{"compound": "inverse spinel copper ferrite", "space_group": "Imma, No. 74", "method": "r²SCAN+U", "square root of the a-axis mean-square displacement of O at 298 K [Å]": 0.072, "O rms displacement from equilibrium along b, ⟨u_b²⟩^(1/2), at 298 K [Å]": 0.073, "rms displacement of O along c at 298 K [Å]": 0.082}
{"compound": "K₃AcBi₂S₆", "space_group": "C2/m, No. 12", "method": "r²SCAN+rVV10", "square root of the a-axis mean-square displacement of Ac at 298 K [Å]": 0.095, "Ac rms displacement from equilibrium along b, ⟨u_b²⟩^(1/2), at 298 K [Å]": 0.093, "rms displacement of Ac along c at 298 K [Å]": 0.105, "square root of the a-axis mean-square displacement of S at 298 K [Å]": 0.110, "S rms displacement from equilibrium along b, ⟨u_b²⟩^(1/2), at 298 K [Å]": 0.110, "rms displacement of S along c at 298 K [Å]": 0.106}